Calculated properties

- vdW bilayer with a MoSe₂ lower layer and a WSSe upper layer (inner S, central W, outer Se) stacked AbA CaC, stacking listed bottom to top, anions in uppercase, layers strained to a common in-plane lattice constant: DFT (LDA) (remark: not checked against measurements) stacking energy relative to AbA BcB 7.71 meV per unit cell, vdW gap d_vdW (atomic plane to atomic plane) 2.996 Å, potential step (top vacuum minus bottom vacuum) 705.8 mV, rigid-layer shear mode frequency 17.9 cm⁻¹, layer-breathing phonon frequency with the layers treated as rigid 29.0 cm⁻¹
- parallel-aligned MoS₂ bilayer with the top layer shifted halfway from AbA BcB to AbA CaC stacking, biaxial strain of -2%, stacking sequence read from the bottom up, capital letters denote anions: DFT (LDA) (remark: not checked against measurements) stacking energy relative to AbA BcB 17.70 meV per unit cell, vdW gap d_vdW (atomic plane to atomic plane) 3.080 Å